Simulation summary

MgPb2SSe2 (space group No. 71), (010) in-plane biaxial strain of +3%, no out-of-plane cell relaxation / LDA / computed smallest direct gap 0.914 eV